Pnma Ni2Si(001) on Fm-3m MgO(100) by r²SCAN+rVV10 -> smallest cross-interface atomic separation 2.02 Å, dipole-induced potential shift at the interface 1.77 eV
film of VRh3(100) (Pm-3m) on Bi2TeO6(010) (Cmce) by r²SCAN+rVV10 -> smallest cross-interface atomic separation 1.73 Å, dipole-induced potential shift at the interface -0.526 eV
film of CuAlO2(10-10) (P6_3/mmc) on Xe(111) (Fm-3m) by r²SCAN+rVV10 -> interface separation energy 0.192 J m⁻², smallest cross-interface atomic separation 3.35 Å, dipole-induced potential shift at the interface 0.264 eV
film of NiS(10-11) (R3m) on Ta3N5(110) (Cmcm) by r²SCAN+rVV10 (remark: this method failed a lab check: work of separation) -> interface separation energy 0.814 J m⁻²
YSF(0001) (P6_3/mmc) grown on InP(111)B (F-43m) by r²SCAN+rVV10 with HSE06 band edges -> VBM of YSF relative to InP -1.90 eV, CBM of YSF relative to InP 0.250 eV
ML GaTe supported on Sb(01-12) by r²SCAN+rVV10 -> unrelaxed work of separation W_sep 0.280 J m⁻², equilibrium interlayer distance deq 3.59 Å, WF of the contact 4.30 eV, shift of the vacuum level caused by the 2D overlayer -0.0617 eV
Fd-3m La2Hf2O7(110) on P-4m2 InGaSb2(100) [zincblende (110)] by r²SCAN+rVV10 with HSE06 band edges -> VBM of La2Hf2O7 relative to InGaSb2 -3.38 eV, CBM of La2Hf2O7 relative to InGaSb2 2.41 eV
Ir(001) on ZnO(10−10) (wurtzite structure) by r²SCAN+rVV10 with HSE06 band edges -> n-SBH 0.483 eV; vs measured: Ir on ZnO: Schottky barrier for electrons 0.54 eV ((0001) face, Zn-terminated, n-type)